DFT results

At the HSE06 on r²SCAN+rVV10 geometries level, a free-standing (001) slab of tetragonal (P42/nmc) HfO2 with 6 cation layers (indexed in a 3.6 × 3.6 × 5.2 Å basis, double-sided HCl adsorption, 2 per side per 25 Å² cell) (remark: not checked against measurements; the bare film is only metastable) shows an energy change from the bare film (per HCl taken up, negative if favorable) of -1.102 eV.

At the one-shot HSE06 on r²SCAN+rVV10 orbitals and geometries level, a free-standing (110) slab of tetragonal (P42/nmc) ZrO2 with 6 cation layers (indexed in a 3.6 × 3.6 × 5.2 Å basis, double-sided NH3 adsorption, 1 per side per 26 Å² cell) (remark: not checked against measurements; the bare film is only metastable; it may have no barrier to the lower form; only metastable) shows an energy change from the bare film (per NH3 taken up, negative if favorable) of -0.916 eV.

At the LDA on r²SCAN+rVV10 geometries level, a free-standing (100) slab of tetragonal (P42/nmc) Hf0.5Zr0.5O2 with 8 cation layers (Miller indices referred to a 3.6 × 3.6 × 5.2 Å cell, alternating Hf and Zr planes, 3 O each replaced by 2 F per surface per 37 Å² cell) (remark: not checked against measurements; the bare film is only metastable; it may have no barrier to the lower form; only metastable) shows an energy change from the bare film (per O replaced by 2 F, taking up HF and giving off H2O, negative if favorable) of -2.058 eV.